Computed values

transition-state theory on r2SCAN+rVV10 predicts that tricarbonyl(trimethylenemethane)ruthenium adsorbed on a full inhibitor layer of butanethiol (bound by BuSH + OH* → C4H9S* + H2O; 4.1 per nm²) on OH-terminated a-MoO3 (4.1 OH/nm²) as a model for molybdenum native oxide (1.46 nm² of surface per supercell) (remark: not checked against measurements; one patch of a glass that a learned potential made; with estimated vibrations) has an activation energy for molecular desorption from the Arrhenius equation at 250 °C of 0.63 eV, a log10 of the pre-exponential factor for molecular desorption in s⁻¹ at 250 °C of 17.6, a log10 of the molecular desorption rate constant in s⁻¹ at 150 °C of 10.0, a log10 of the molecular desorption rate constant in s⁻¹ at 250 °C of 11.4 and a log10 of the molecular desorption rate constant in s⁻¹ at 350 °C of 12.4.
transition-state theory on optB88-vdW//r2SCAN+rVV10 gives the reaction Ru(cymene)(chd) → C16H21Ru* + H* (by C-H scission; Ru(cymene)(chd) = (1,3-cyclohexadiene)(p-cymene)ruthenium) on bare Pt(111) (1.07 nm² cell, gas at 10 Pa) (remark: r2SCAN+rVV10 missed its lab check on sticking probabilities; a higher saddle may lie on the way; crowded by its periodic images; its electronic state is in doubt; the adsorbed molecule has a nearly broken bond) an Arrhenius activation energy of the reaction from the adsorbed state at 250 °C of 1.00 eV and a decadic logarithm of the rate coefficient in s⁻¹ for reaction out of the adsorbed state at 250 °C of 3.0.
transition-state theory on HSE06-D3(BJ)//r2SCAN+rVV10 predicts that HfCl4 adsorbed on a full inhibitor layer of dichlorodimethylsilane (bound by SiMe2Cl2 + H* → SiC2H6Cl* + HCl; 3.3 per nm²), less one molecule per cell, on OH-terminated amorphous HfO2 (6.7 OH nm⁻²) (1.19 nm² surface unit cell, gas-phase pressure of 10 Pa) (remark: not checked against measurements; one patch of a glass that a learned potential made; with estimated vibrations) has a common logarithm of the fraction of sites occupied by the intact molecule at equilibrium at 250 °C, disregarding reactions of -1.3.
rev-vdW-DF2//r2SCAN+rVV10 predicts that Mo(CO)6 adsorbed on a full inhibitor layer of octylphosphonic acid (bound by OctPO3H2 → PC8H18O3* + ½ H2; 5.0 per nm²) on bare TiN(100) slab (1.78 nm² of surface per supercell) (remark: not checked against measurements; its electronic state is in doubt) has an energy of molecular adsorption, with negative values meaning bound of -0.32 eV.
r2SCAN+rVV10 gives an inhibitor layer of (tert-butyl)(dimethylamino)dimethylsilane (bound by SiMe2(tBu)(NMe2) → SiC8H20N* + ½ H2) on Ru (0001), bare (1.57 nm² supercell, coverage of 0.6 molecules/nm²) a mean carbon-ruthenium bond length to the surface of 2.31 Å, a mean nitrogen-ruthenium bond length to the surface of 2.32 Å, a mean Bader charge of the largest adsorbed fragment of a molecule of -0.27 e and a difference in cell dipole moment, inhibited minus uninhibited surface (positive if its positive end points outward) of 0.94 e Å.
rev-vdW-DF2//r2SCAN+rVV10 gives MoO2Cl2 adsorbed on a full inhibitor layer of (dimethylamino)dimethyl(octyl)silane (bound by SiMe2(nOct)(NMe2) + H* → SiC10H23* + C2H7N; 2.8 per nm²), less one molecule per cell, on amorphous SiO2 with 4.1 OH per nm² (1.45 nm² cell) (remark: not checked against measurements; one patch of a glass that a learned potential made; the reference layer relaxed to a lower form; the slab has a lower form) an energy of molecular adsorption, with negative values meaning bound of -0.49 eV.
transition-state theory on optB88-vdW//r2SCAN+rVV10 predicts that the reaction C4H9S* → C4H8 + S* + H* at a full inhibitor layer of butanethiol (bound by BuSH → C4H9S* + ½ H2; 5.3 per nm²) on W(110) + (2×1)-O(3-fold hollow) at θ = 1/2 (1.70 nm² of surface per supercell) (remark: r2SCAN+rVV10 missed its lab check on layers' densities and losses; a higher saddle may lie on the way; with estimated vibrations) has a forward Arrhenius activation energy at 250 °C of 1.68 eV and a lg(k_forward/s⁻¹) at 250 °C of -2.5.
rev-vdW-DF2//r2SCAN+rVV10 predicts that the reaction [C4H9S]* + MoCl5 → Cl* + [C4H9S]MoCl4 at a full inhibitor layer of butanethiol (bound by BuSH + OH* → C4H9S* + H2O; 3.8 per nm²) on disordered RuO2/Ru(0001) with 3.8 OH nm⁻², a stand-in for ruthenium's native oxide (1.57 nm² of surface per supercell) (remark: not checked against measurements; an unconfirmed saddle; its electronic state is in doubt; one patch of a glass that a learned potential made; the adsorbed precursor is ionized, so this holds only at about one per cell) has an activation barrier relative to the adsorbed state of 0.33 eV.